DFT results

| Compound | Space group | Case | Method | Result |
|---|---|---|---|---|
| Sc2AlN3 | I4/mmm | (001)-oriented surface, film 6.5 angstroms in thickness | LDA | calculated smallest direct gap 0.617 eV |
| Li2AgCd | F-43m | - | PET-OMAD-S (machine-learned potential) | volume per atom 16.9 Å3/atom |